Formula	Space group	System	Theory	Remark	Result
L12 Pt3In	Pm-3m	-	LDA	-	energy of formation -0.36 eV per atom
rhombohedral InSbO3	No. 160	under an applied pressure of 4.5 GPa	r2SCAN	-	volume 15.0 Å³ per atom
tetragonal AuPd3	No. 139	-	r2SCAN	-	density of states within about 0.2 eV of the Fermi level 1.522 states/eV per atom; mean Fermi velocity 2.427 10⁵ m/s; Drude plasma energy (mean over directions) 5.178 eV; Drude plasma energy (in the basal plane) 5.395 eV; Drude plasma energy (along c) 4.714 eV; resistivity times mean free path, ρλ (mean over directions) 7.980 10⁻¹⁶ Ω m²
Zr4SnC2As	P-6m2	-	WC	doubtful: the average over energy may be far from the value at the Fermi level itself, and can even change the other way	density of states within about 0.2 eV of the Fermi level 0.307 states/eV per atom